First-principles data

At the DFT-PBEsol level, IrO$_2$ (P4$_2$/mnm) (rutile-type, [001] shear of (010) planes, otherwise stress-free) shows a true shear stress at a shear strain of 21% of 24.0 GPa, a true shear stress at a shear strain of 24.5% of 27.6 GPa, a true shear stress at a shear strain of 28% of 30.5 GPa, a true shear stress at a shear strain of 31.5% of 33.0 GPa, a true shear stress at a shear strain of 35% of 34.7 GPa and a true shear stress at a shear strain of 38.5% of 36.1 GPa.
According to DFT (r2SCAN), Mo3Si (Pm-3n) (Cr3Si-type structure, in shear on (001) along [010], other stresses relaxed) has a true shear stress at a shear strain of 1.4% of 1.67 GPa, a true shear stress at a shear strain of 3.5% of 4.17 GPa, a true shear stress at a shear strain of 7% of 8.28 GPa, a true shear stress at a shear strain of 10.5% of 12.2 GPa, a true shear stress at a shear strain of 14% of 15.7 GPa and a true shear stress at a shear strain of 17.5% of 18.5 GPa.
According to DFT (r2SCAN), RuO$_2$ (P4$_2$/mnm) (rutile-type, [010] shear of (001) planes, otherwise stress-free) has a true shear stress at a shear strain of 1.4% of 1.72 GPa, a true shear stress at a shear strain of 3.5% of 4.31 GPa, a true shear stress at a shear strain of 7% of 8.61 GPa, a true shear stress at a shear strain of 10.5% of 12.9 GPa, a true shear stress at a shear strain of 14% of 17.1 GPa and a true shear stress at a shear strain of 17.5% of 21.2 GPa.
At the DFT (r2SCAN) level, Al$_3$Sc (Pm$\bar{3}$m) (L1₂ structure, shear on (110) along [001], all other stresses relaxed) (remark: past the first instability in r2SCAN) shows a true shear stress at a shear strain of 24.5% of 15.1 GPa, a true shear stress at a shear strain of 28% of 16.3 GPa, a true shear stress at a shear strain of 31.5% of 17.0 GPa, a true shear stress at a shear strain of 35% of 17.2 GPa and a true shear stress at a shear strain of 38.5% of 16.8 GPa.
According to RPBE, an ordered alloy formed by replacing 1 out of every 8 Al atoms with B in AlN (P6$_3$mc) (B4 parent lattice, cell formula Al$_7$BN$_8$, cell symmetry P3m1, total charge 0, shear plane (10$\bar{1}$0), shear direction [$\bar{1}$2$\bar{1}$0], all other stresses zero) (remark: the structure may change to another form before the highest stress) has a true shear stress at a shear strain of 24.4% of 13.9 GPa, a true shear stress at a shear strain of 25.2% of 12.1 GPa and a true shear stress at a shear strain of 27% of 5.49 GPa.
According to RPBE, VN (Fm$\bar{3}$m) (under (001)[110] shear, all other stress components relaxed) (remark: in r2SCAN the structure is unstable, or nearly so, even before it's strained) has a true shear stress at a shear strain of 1.4% of 1.82 GPa, a true shear stress at a shear strain of 3.5% of 4.45 GPa, a true shear stress at a shear strain of 7% of 8.50 GPa, a true shear stress at a shear strain of 10.5% of 11.9 GPa, a true shear stress at a shear strain of 14% of 14.4 GPa and a true shear stress at a shear strain of 17.5% of 16.6 GPa.
At the DFT (r2SCAN) level, NbSi$_2$ (P6$_2$22) (C40 structure, (0001)[01$\bar{1}$0] shear, all other stress components relaxed) shows a true shear stress at a shear strain of 19.7% of 22.9 GPa, a true shear stress at a shear strain of 20.4% of 23.0 GPa, a true shear stress at a shear strain of 21% of 23.0 GPa, a true shear stress at a shear strain of 21.4% of 22.4 GPa, a true shear stress at a shear strain of 21.9% of 21.9 GPa and a true shear stress at a shear strain of 22.8% of 20.3 GPa.
According to DFT (r2SCAN), PtCoO$_2$ (R$\bar{3}$m) (delafossite structure, in shear on (0001) along [01-10], other stresses relaxed) has a true shear stress at a shear strain of 38.5% of 33.0 GPa and a true shear stress at a shear strain of 42% of 20.7 GPa.
According to DFT-PBEsol, NbN (Fm$\bar{3}$m) (under (111)[$\bar{1}$$\bar{1}$2] shear, all other stress components relaxed) (remark: in r2SCAN the structure is unstable, or nearly so, even before it's strained) has a true shear stress at a shear strain of 21% of 23.7 GPa, a true shear stress at a shear strain of 24.5% of 25.5 GPa, a true shear stress at a shear strain of 28% of 26.8 GPa, a true shear stress at a shear strain of 30.2% of 27.1 GPa, a true shear stress at a shear strain of 31.5% of 27.1 GPa and a true shear stress at a shear strain of 33.2% of 26.5 GPa.
According to DFT-PBEsol, GaSb (F$\bar{4}$3m) (under (001)[110] shear, all other stress components relaxed) has a true shear stress at a shear strain of 1.4% of 0.56 GPa, a true shear stress at a shear strain of 3.5% of 1.37 GPa, a true shear stress at a shear strain of 7% of 2.66 GPa, a true shear stress at a shear strain of 10.5% of 3.80 GPa, a true shear stress at a shear strain of 14% of 4.77 GPa and a true shear stress at a shear strain of 17.5% of 5.63 GPa.
At the RPBE level, TiN (Fm-3m) (in shear on (111) along [11-2], other stresses relaxed) shows a true shear stress at a shear strain of 1.4% of 2.74 GPa, a true shear stress at a shear strain of 3.5% of 6.76 GPa, a true shear stress at a shear strain of 7% of 13.2 GPa, a true shear stress at a shear strain of 10.5% of 19.6 GPa and a true shear stress at a shear strain of 14% of 25.1 GPa.
According to DFT (r2SCAN), Y$_2$O$_3$ (Ia$\bar{3}$) (bixbyite structure, shear on (011) along [100], other stress components relaxed) has a true shear stress at a shear strain of 21% of 13.7 GPa, a true shear stress at a shear strain of 22.8% of 14.1 GPa and a true shear stress at a shear strain of 24.5% of 13.9 GPa.